| formula | symmetry | system | method | remark | result |
|---|---|---|---|---|---|
| Be2 Ge1 P4 Si1 | I-4 | - | r²SCAN | - | formation energy -0.40 eV per atom |
| Mg3 S4 Te2 Zn3 | P3m1 | neutral magnesium-site vacancy (site 3 of 3), supercell size: 36 atoms | r²SCAN | - | calculated gap between filled and empty levels 0.000 eV |
| Ge3 La2 Pt1 | Pmm2 | strontium on the lanthanum site (next to 8 Ge and 4 Pt), 1 out of 8 | r²SCAN | - | substitution energy 0.70 eV |
| C2 Ge1 Ti4 Zn1 | P-6m2 | - | optPBE-vdW | - | density of states within about 0.4 eV of the Fermi level 0.541 states/eV per atom |
| Cd2 Hg2 Mg1 S5 | I-4m2 | aluminum on the magnesium site, 1 out of 5 | HSE06 | doubtful: it includes the strain energy of another functional's geometry | substitution energy 1.18 eV |
| As1 Ca2 H1 | P4/nmm | - | r²SCAN | - | hole mass (harmonic mean over directions) 0.580 m_e |
| Ag1 In2 | Fm-3m | neutral nitrogen interstitial defect, 24-atom supercell, In-rich conditions | r2SCAN+SOC | doubtful | formation energy 2.48 eV |
| Pd1 Rb2 Se2 | Immm | - | sX-LDA | - | calculated smallest direct gap 2.091 eV |
| C54 RuAl2 | - | manganese on the ruthenium site, x_Mn = 12.5% | PBEsol+SOC | - | net spin moment of the cell 0.925 μB; largest spin moment on one atom 1.192 μB; largest orbital moment on one atom, in size 0.086 μB |
| Ag6 Co2 Ti3 Zr5 | I4mm | - | EAM (force field) | - | volume 18.3 Å³ per atom |
| Ni1 Ti2 W1 | Cmmm | - | r²SCAN | doubtful: the cells may be in different spin or electronic states, so their differences needn't come from the stated change | volume 14.7 Å³ per atom |
| cubic Laves phase TaCr2 | - | iron on the tantalum site, 1 out of 8 | r2SCAN+rVV10 | - | density of states within about 0.4 eV of the Fermi level 0.802 states/eV per atom; spin polarisation near the Fermi level -0.06 %; net spin moment of the cell 5.259 μB; largest spin moment on one atom 3.205 μB |
| Co3 V1 | Pm-3m | hafnium on the vanadium site, x_Hf = 25% | mBEEF | - | density of states within about 0.4 eV of the Fermi level 0.745 states/eV per atom |
| MoWSe6 | Amm2 | - | BEEF-vdW | - | calculated band gap 0.00 eV |
| RbAlS2 | Ama2 | - | LDA | - | calculated smallest direct gap 2.981 eV |
| As2 Sc3(010) surface | Pnma | 3.9 Å thick layer | HISS | doubtful: it includes the strain energy of another functional's geometry | surface energy 1.47 J/m² |